First-principles data

Compound, Case, Functional, Remark, Work-function-corrected P 2p3/2 binding energy shift vs. P with 3 bonded Cl neighbours in PCl3 vapour (Φ of the adsorbate-free surface added) [eV], "Initial-state P 2p3/2 binding energy shift (vs. P bound to 3 Cl in gaseous PCl3, work function of the adsorbate-free surface added) [eV]", "Final-state (FS) term of the P 2p3/2 CLS (ref. P bound to 3 Cl in PCl3 gas, adsorbate-free surface WF added) [eV]"
"bare CoSi2(111), ending in a Si-Co-Si trilayer", "P atom (bonded to 3 Cl, and to Co of the surface) of intact adsorbed PCl3, coverage 0.91 per nm²", r2SCAN ΔSCF on r2SCAN+rVV10 geometries, "not checked against measurements; at best metastable, as a reacted form is lower", -2.29, 0.97, -3.26